Calculated properties

RbNbSe3 (Cmc21); DFT (PBEsol) (remark: without LO-TO splitting); top optical phonon 313 cm⁻¹